First-principles data

Ga substituting for Sb (Ga_Sb) in rhombohedral diantimony tritelluride was studied in DFT-HSE06, where its nearest-neighbor Ga-Te distance (charge state 0) equals 2.76 Å, its displacement of Ga from the lattice site in charge state 0 equals 0.16 Å, its nearest-neighbor Ga-Te distance (charge state -1) equals 2.85 Å, its displacement of Ga from the lattice site in charge state -1 equals 0.06 Å, its nearest-neighbor Ga-Te distance (charge state -2) equals 2.98 Å and its displacement of Ga from the lattice site in charge state -2 equals 0.03 Å.